{"compound": "Cd1 Ge5 Se4 Te2", "space_group": "Pmm2", "method": "PBEsol", "mean density of states in a window of roughly ±0.4 eV centred on EF [states/eV per atom]": 0.368}
{"compound": "molybdenum tin sulfide MoSn4S10", "space_group": "P-3m1", "method": "r2SCAN+rVV10", "remark": "doubtful: it includes the strain energy of another functional's geometry", "E_form [eV per atom]": -0.56}